Computed values

amorphous SiO$_{2}$ with 4.1 OH groups/nm², surface O atom (bonded to Si, and to Zn of the adsorbate; 0.5 Å below the adsorbate-free surface's top heavy atom; one of 2 alike) beside the adsorbed product of the step O-H* + O-ZnMe* → (O)2Zn* + CH4 (earlier: ZnMe2 binds at O-H and loses Me as CH4), adsorption density 0.69 nm⁻² / HSE06 ΔSCF on r²SCAN+rVV10 geometries (remark: its lab check passed, but had no case like this; one small patch, and a learned potential made the glass; the surface is metastable, as it has a lower form; the product may have lower forms) / O 1s core-level binding energy (CLBE, from the surface's pre-adsorption vacuum level, aligned to one measured peak): 536.82 eV / ΔBE(O 1s) vs. the substrate peak: -1.35 eV
fluorinated monoclinic HfO2(001), with 7.6 bridging F per nm², surface O atom (bonded to 2 Hf, and to Mo of the adsorbate; 0.3 Å below the adsorbate-free surface's top heavy atom) beside intact adsorbed MoF6, coverage 0.95 per nm² / PBEsol ΔSCF on r²SCAN+rVV10 geometries (remark: its lab check passed, but had no case like this; one of several forms of this termination; the surface is metastable, as it has a lower form; partly dissociated, with a bond stretched by over 18%; at best metastable, as a reacted form is lower) / O 1s core-level binding energy (CLBE, from the surface's pre-adsorption vacuum level, aligned to one measured peak): 537.91 eV / ΔBE(O 1s) vs. the substrate peak: 1.39 eV